1. LiNbO3-type LiTaO3, substitutional Er on the Li site: r²SCAN (remark: this charge state isn't settled) shortest Er–O bond length, q = +1 2.12 angstrom, displacement of Er from the lattice site in charge state +1 0.31 angstrom
2. Aurivillius-phase SrBi2Ta2O9 in Cmc21, Er on Bi's site: HSE (remark: this charge state isn't settled) shortest Er–O bond length, q = +4 2.21 angstrom, displacement of Er from the lattice site in charge state +4 1.01 angstrom